r2SCAN+rVV10 predicts that In2Zn3Se6 [R3] has a mean atomic volume of 25.2 Å^3/atom.

phonons alone in PBEsol, at 300 K predicts that CaPdBN [P4/nmm] has a 300 K mean free path of conduction electrons of 9.3 nm.